First-principles data

[transition-state theory on HSE06-D3(BJ)//r²SCAN+rVV10 with a CCSD(T) cluster correction] NH2/NH-terminated β-Si3N4(0001) (6.0 NH2/nm², 6.0 NH/nm²), etch step (*N)2(*NH)Si(CF3) + HF(g) → (*N)2(*NH)SiF + CHF3(g) (HF replacing CF3), 1.50 nm² slab model (remark: r2SCAN+rVV10 missed its lab check on barriers; a higher saddle may lie on the way; a lower path may exist): log10 of the rate of crossing the barrier in s⁻¹ (from the gas at 1 Torr, per free site, 25 °C) = -36.1, log10 of the rate of crossing the barrier in s⁻¹ (from the gas at 1 Torr, per free site, 250 °C) = -18.9, log10 of the rate of crossing the barrier in s⁻¹ (from the gas at 1 Torr, per free site, 600 °C) = -9.6, log10 of the rate constant of crossing the barrier in s⁻¹ (from the adsorbed state, 25 °C) = -34.3, log10 of the rate constant of crossing the barrier in s⁻¹ (from the adsorbed state, 250 °C) = -13.4, log10 of the rate constant of crossing the barrier in s⁻¹ (from the adsorbed state, 600 °C) = -2.2